Simulation summary

Formula	Symmetry	Functional	C44 [GPa]	C55 [GPa]	C66 [GPa]	C14 [GPa]	C15 [GPa]	C16 [GPa]
C₉H₉N₃O₄	P1̄	r2SCAN+rVV10	17.5	7.6	4.1	-1.1	3.5	-0.7